[transition-state theory on optB88-vdW//r²SCAN+rVV10] amorphous WO3 with 4.1 OH per nm² (a model of tungsten's native oxide), reaction MoCp2H2 → MoH(C5H5)2* + H* (MoCp2H2 = bis(cyclopentadienyl)dihydridomolybdenum), 1.46 nm² cell, gas at 10 Pa (remark: r2SCAN+rVV10 missed its lab check on sticking probabilities; a higher saddle may lie on the way; an unconfirmed saddle; one patch of a glass that a learned potential made; the product can fall back, so it assumes a further step that takes 1 s; with estimated vibrations): log10 of the net rate per site in s⁻¹, ignoring competing reactions (150 °C) = -8.4, log10 of the net rate per site in s⁻¹, ignoring competing reactions (250 °C) = -7.5, log10 of the net rate per site in s⁻¹, ignoring competing reactions (350 °C) = -8.5, log10 of the net rate per site in s⁻¹, ignoring competing reactions (450 °C) = -9.3
[DD-r²SCAN] low quartz (SiO2), Ir interstitial defect (Ir_{i}), net magnetization 1 μB (q = +2), 2 μB (q = +1), metastable geometry for q = +1 (remark: a lower electronic state was found; such values missed their lab check): vertical emission energy if radiative (electron capture at charge +2) = 4.40 eV, vertical photoionization energy (electron release from charge +1) = 8.04 eV, vertical emission energy if radiative (hole capture at charge +1) = 2.54 eV, vertical photoionization energy (hole release from charge +2) = 6.18 eV
[optB88-vdW//rev-vdW-DF2] reaction ScCp3* → Sc(cyclo[CCHCHCHCH])Cp2* + H* on Al/Sc-terminated Al3Sc(111) (remark: this method puts whole depositions too far uphill; the surface itself rearranges): reaction energy (each species adsorbed separately) = -0.93 eV
[CCSD(T)//PBE0-D3(BJ)] gas-phase reaction PdCl → Pd + Cl (remark: not checked against measurements): bond dissociation enthalpy at 298 K = 274.8 kJ/mol
[PBEsol ΔSCF on r²SCAN+rVV10 geometries] pristine molybdenum (110) substrate, C atom (in C11H13Hf; bonded to 2 C and Hf, and to 2 Mo of the surface) of reacted HfCp2Me2 (split into C11H13Hf (on Mo) and CH3 (on Mo)), adsorbate coverage of 0.89 per nm² (remark: not checked against measurements; other products may be lower): core-level C 1s binding-energy shift (relative to C bonded to H, 2 C and Hf in gaseous HfCp2Me2, after adding the adsorbate-free surface's work function) = -1.10 eV
[r2SCAN meta-GGA] amorphous In-Ga-Zn-O (In:Ga:Zn = 1:1:2), O atom (neighbours Zn at 1.96 Å (which has 4 O), Zn at 2.07 Å (4 O), In at 2.08 Å (5 O), In at 2.15 Å (5 O); 2.89 Å from the defect) at interstitial H (charge -1; as H on metal; nearest metals Ga at 1.6 Å, Zn at 2.1 Å, Zn at 3.0 Å, In at 3.2 Å and Zn at 3.3 Å) (remark: such values missed their lab check; a learned potential made the glass; usually not the lowest form at this charge; includes a lasting rearrangement of the glass): quadrupole coupling C_Q of ¹⁷O = 2.66 MHz, field-gradient asymmetry η = 0.23
[harmonic transition-state theory on rev-vdW-DF2] the reaction CH2CH* → C2H2* + H* on Si-terminated CoSi2(111) (remark: this method missed its lab check on barriers): log10 of the forward rate constant in s⁻¹ (200 °C) = 3.5, log10 of the forward rate constant in s⁻¹ (300 °C) = 5.2, log10 of the forward rate constant in s⁻¹ (400 °C) = 6.4, log10 of the backward rate constant in s⁻¹ (300 °C, per site at unit coverages) = 3.8
[HSE06 on r²SCAN geometries] amorphous In-Ga-Zn-O (In:Ga:Zn = 1:3:6), In atom (with a share of the trapped electrons; neighbours O at 2.19, 2.19, 2.25, 2.25 and 2.28 Å; nearest metal Zn at 3.01 Å; 3.05 Å from the defect) at interstitial H (charge -1; as a hydroxyl; nearest metals Ga at 2.3 Å, Zn at 2.4 Å, Zn at 2.7 Å, Zn at 2.8 Å and In at 3.0 Å) (remark: such values missed their lab check, which had only other elements; a learned potential made the glass; metals trap two of the electrons, and in HSE06 such forms are almost never as stable as charge +1): quadrupole coupling C_Q of ¹¹⁵In = -84 MHz, field-gradient asymmetry η = 0.55
[r2SCAN meta-GGA] non-crystalline InGaZnO4 formed by cooling at 3 kelvin per picosecond, O atom (bonded to 1 In and 2 Ga; 3.08 Å from the defect) at an O vacancy holding one H (charge -1; as H on metal; the missing O was bonded to 3 In; nearest metals In at 1.6 Å, In at 2.1 Å, In at 2.2 Å, Ga at 2.9 Å and Ga at 3.5 Å) (remark: not checked against measurements; a learned potential made the glass; metals trap two of the electrons, and in HSE06 such forms are almost never as stable as charge +1; without the cell's charged background, about 0.2 eV higher per unit of positive charge; with the core hole its sign may differ): initial-state O 1s binding-energy shift (relative to its element's mean in the defect-free film) = -0.55 eV, initial-state O 1s binding-energy shift (relative to the same atom without the defect) = 0.03 eV
[r2SCAN meta-GGA] silver at the (10-11)[1-210] symmetric tilt grain boundary in hcp ruthenium, areal solute density 1/0.66 nm⁻² (remark: not checked against measurements): free-surface segregation energy from a substitutional site in bulk Ru (negative if bound) (solute at its most stable site on either fracture surface) = -2.15 eV
[r²SCAN+rVV10] hydrogenated amorphous silicon carbonitride (SiCN:H) with 39% H (modelled as Si36N22C28H54), reaction Si-N + HF → Si-F + H-N of one molecule with one Si-N bond, at one 1.72 Å bond picked as typical, with the attacked Si bonded to 3 N and 1 C, and the leaving N to 1 H and 2 Si at angles of 118° and 128° to the bond, before the molecule comes (remark: the glass is a bond-switching model): Bader charge of the attacked Si = 3.05 e, Bader charge of the leaving N = -1.97 e
[B2GP-PLYP-D3(BJ)//ωB97X-D3(BJ)] electron-impact cracking of FSO3H gas to HOSFO⁺ + O + 2e⁻, parent molecule: fluorosulfonic acid (remark: not checked against measurements): thermochemical threshold energy at 0 K = 15.44 eV
[PBE0-D3(BJ)] gas-phase reaction PH2(OEt) → PH + EtOH: magnitude of the transition state's imaginary frequency = 1420 cm-1, P-H distance in the transition state (breaking bond) = 1.618 Å, P-O distance in the transition state (breaking bond) = 1.910 Å, O-H distance in the transition state (forming bond) = 1.180 Å
[r2SCAN meta-GGA] Mo at an Ru site in a-Ru50Zr50, sample mean, one value per site (remark: this method missed its lab check; a learned potential made the glass; some hops differ from the host atom's; sites were chosen for an easy hop of the host's atom): activation energy of the vacancy hop relative to Ru's own (barrier difference less binding) = 0.28 eV
[r²SCAN+rVV10//rev-vdW-DF2] C2H2 adsorbed on Ni/Si-terminated NiSi(111) (remark: the same calculation in rev-vdW-DF2 missed its lab check on binding energies): harmonic free energy of adsorption at 10 Pa (200 °C) = -1.87 eV, harmonic free energy of adsorption at 10 Pa (300 °C) = -1.60 eV, harmonic free energy of adsorption at 10 Pa (400 °C) = -1.34 eV
[r2SCAN meta-GGA] polar orthorhombic (Pca21) ZrO2 with Ge on 6.25% of the cation sites and uncompensated vacancies on 3.12% of the O sites, stress-free, one quasi-random Zr30Ge2O62 cell, single domain, axis 1 the long one and 3 along the polarization as counted from fluorite (remark: not checked against measurements): elastic constant C11 = 301 GPa, elastic constant C22 = 335 GPa, elastic constant C33 = 323 GPa, elastic constant C23 = 105 GPa, elastic constant C13 = 80 GPa, elastic constant C12 = 108 GPa
[HSE06 ΔSCF on r²SCAN geometries] amorphous In-Ga-Zn-O (In:Ga:Zn = 2:1:2), In atom (neighbours O at 2.09, 2.11, 2.12, 2.19 and 2.24 Å; nearest metal Ga at 3.25 Å; 2.36 Å from the defect) at an O vacancy (charge +2; the missing O was bonded to 2 In, 1 Ga and 1 Zn; nearest metals Zn at 2.0 Å, Ga at 2.4 Å, In at 2.4 Å, In at 2.4 Å and Zn at 3.2 Å) (remark: not checked against measurements; a learned potential made the glass; includes a lasting rearrangement of the glass; without the cell's charged background, about 0.2 eV higher per unit of positive charge): core-level In 3d binding-energy shift (relative to its element's mean in the defect-free film) = 0.71 eV
[r²SCAN+rVV10] perovskite phase of BaTiO3, (110)-oriented film under 0% biaxial strain, space group R3m (remark: not checked against measurements): mean bond length of Ba = 2.831 Å, shortest bond of Ba = 2.770 Å, effective coordination number of Ba = 11.9, largest displacement of Ba from its ideal site = 0.10 Å, mean bond length of Ti = 1.952 Å, shortest bond of Ti = 1.878 Å
[HSE06 ΔSCF on r²SCAN+rVV10 geometries] clean amorphous Al2O3 surface, Ti atom (in Cl3Ti; bonded to 3 Cl, and to 2 O of the surface) of reacted TiCl4 (split into Cl3Ti (on Al and O) and Cl (on Al)), adsorbate coverage of 0.90 per nm² (remark: not checked against measurements; one small patch, and a learned potential made the glass; other products may be lower; less sure, as electrons probably drifted into a level that the hole pulls down; less sure for a transition metal in a compound): core-level Ti 2p3/2 binding-energy shift (relative to Ti bonded to 4 Cl in gaseous TiCl4) = -0.63 eV
[r2SCAN meta-GGA] AlN [P6_3mc, no. 186], ordered alloy with silicon at a site fraction x = 1/8 on the nitrogen sublattice, wurtzite, charge-neutral Al8N7Si supercell, space group P3m1, uniaxial tension along [0001], other stress components relaxed (remark: run without spin, though a magnetic state lies lower at the highest stress): strain energy (at 1% tensile strain) = 1.1 meV/atom, strain energy (at 2.5% tensile strain) = 6.7 meV/atom, strain energy (at 5% tensile strain) = 26.3 meV/atom, strain energy (at 7.5% tensile strain) = 57.5 meV/atom, strain energy (at 8.8% tensile strain) = 76.8 meV/atom, strain energy (at 10% tensile strain) = 98.0 meV/atom
[r2SCAN meta-GGA] H at the Σ11 (113)[1-10] symmetric tilt grain boundary of fcc Ir, areal solute density 1/0.86 nm⁻² (remark: only its sign was checked against measurements): Rice-Wang change in the work of separation per solute atom (negative if embrittling) (solute at its most stable site on either fracture surface) = -1.45 eV, change in the work of separation per area (solute at its most stable site on either fracture surface) = -0.27 J/m²
[ωB97M-V//PBE0-D3(BJ)] the gas-phase reaction [In(OH)3]2 → 2 In(OH)3 (remark: not checked against measurements): dissociation enthalpy at 298 K = 206.1 kJ/mol, Gibbs energy of reaction at 298 K and 1 bar = 159 kJ/mol, Gibbs energy of reaction at 500 K and 1 bar = 124 kJ/mol, Gibbs energy of reaction at 700 K and 1 bar = 90 kJ/mol
[HSE06 hybrid DFT] bixbyite In2O3 [Ia-3], Li on In's site, in its lowest form at each charge (remark: not checked against measurements): transition level above the valence band top at a hydrostatic volume change of -1.5% (0/-2) = 1.740 eV, transition level above the valence band top at a hydrostatic volume change of +1.5% (0/-2) = 1.681 eV, transition level above the valence band top at -2% biaxial strain in the (001) plane in the most favourable orientation (0/-2) = 1.810 eV, transition level above the valence band top at +2% biaxial strain in the (001) plane in the most favourable orientation (0/-2) = 1.695 eV, transition level above the valence band top at -1% strain under uniaxial stress along [110] in the most favourable orientation (0/-2) = 1.751 eV, transition level above the valence band top at +1% strain under uniaxial stress along [110] in the most favourable orientation (0/-2) = 1.708 eV
[r²SCAN+rVV10] MoCl5 on amorphous HfO2 with 6.7 OH/nm², adsorbed without dissociation, 0.84/nm² (remark: one small patch, and a learned potential made the glass; a bond of the surface opens): shortest bond from adsorbate Cl to surface Hf = 2.72 Å, shortest bond from adsorbate Mo to surface O = 1.77 Å, shortest hydrogen bond (O-H···Cl, from the surface's H to the acceptor) = 2.10 Å, largest change in Mo-Cl bond length on adsorption = 0.328 Å
[ωB97M-V without VV10//ωB97X-D3(BJ)] gaseous HfCl(OMe), name: chloro(methoxo)hafnium (remark: not checked against measurements; the spin-orbit correction may lower a closed shell slightly too much): mean static electronic polarizability = 14.4 Å³
[HSE06 on r²SCAN geometries] amorphous GaZnO_x (Ga/Zn = 1/5), O atom (bonded to 4 Zn; 3.15 Å from the defect) at an O vacancy holding one H (charge -1; as H on metal; the missing O was bonded to 1 Ga and 2 Zn; nearest metals Zn at 1.8 Å, Zn at 2.1 Å, Zn at 2.7 Å, Zn at 2.7 Å and Ga at 2.9 Å) (remark: such values missed their lab check; a learned potential made the glass; metals trap two of the electrons, and in HSE06 such forms are almost never as stable as charge +1; the sign means little, as η is near 1): quadrupole coupling C_Q of ¹⁷O = -1.84 MHz
[HSE06 on r²SCAN geometries] amorphous In-Ga-Zn-O (In:Ga:Zn = 3:2:1), O atom (bonded to 2 In, 1 Ga and 1 Zn; 3.03 Å from the defect) at interstitial H (charge -1; as H on metal; nearest metals In at 1.9 Å, In at 2.0 Å, Ga at 2.8 Å, Ga at 3.0 Å and In at 3.5 Å) (remark: such values missed their lab check; a learned potential made the glass; the structure isn't a minimum in HSE06; usually not the lowest form at this charge): quadrupole coupling C_Q of ¹⁷O = -4.16 MHz
[B3LYP-D4/C-PCM] second transition state in the aqueous cleavage of the Si-Si bond of SiH(OH)-SiH2 in the ring SiH(OH)(SiH2)4 (a cluster model of amorphous silicon) by water, 3 further explicit waters, in pure water, direct path with no adduct; at this point: 2 H transfers: Si-Si distance (bond to the leaving group) = 4.057 Å, magnitude of the imaginary frequency = 824 cm-1
[DFT-LDA] AlN (wurtzite), In content 33.3% of cation sites, biaxially strained (-1%) (0001) film, single Al32In16N48 SQS, coherent polarization reversal through the layered hexagonal phase (remark: the same calculation in r2SCAN+rVV10 missed its lab check; real films switch at far lower fields): intrinsic coercive field from the path's steepest slope (forward) = 46.9 MV/cm, intrinsic coercive field from the path's steepest slope (backward) = 47.1 MV/cm
[r²SCAN-D4//ωB97X-D3(BJ)] the gas-phase dissociative ionization e⁻ + SiF3(OPh) → SiF2(OPh) + F⁺ + 2 e⁻ (remark: not checked against measurements): thermochemical threshold energy at 0 K = 24.37 eV
[RPBE on rescaled r²SCAN geometries] TaP [I4_1md, no. 109], suspended 0.65 nm diameter [110]-oriented nanowire, Ta5P5 per period, 10 atoms in total (remark: this method missed its lab check on elements' work functions; partly reconstructed from the ideal cut): work function = 4.27 eV
[r²SCAN+rVV10] AlN:Zn,V (4.17 and 2.08 cat%, respectively), layered hexagonal structure with the layers fixed flat, stress-free, Al45Zn2VN48 SQS supercell, one configuration (remark: not checked against measurements): lattice constant a = 3.293 Å, lattice constant c = 4.166 Å